With PBE0-D3(BJ), we obtain for the gas-phase reaction SnMe3 → SnMe2 + Me a Sn-C bond length to the leaving ligand in the reactant of 2.165 Å, a summed Wiberg-Mayer bond order to the departing ligand of 0.91, a relaxed bond force constant k_relaxed for the bond that dissociates of 193 N/m, a QTAIM charge of the leaving ligand in the reactant of -0.38 e and an electronic bond dissociation energy without fragment relaxation of 231 kJ/mol.
Calculations on the gas-phase reaction SnH2Me2 → SnH2Me + Me with PBE0-D3(BJ) yield a Sn-C bond length to the leaving ligand in the reactant of 2.144 Å, a summed Wiberg-Mayer bond order to the departing ligand of 0.91, a relaxed bond force constant k_relaxed for the bond that dissociates of 216 N/m, a QTAIM charge of the leaving ligand in the reactant of -0.37 e and an electronic bond dissociation energy without fragment relaxation of 330 kJ/mol.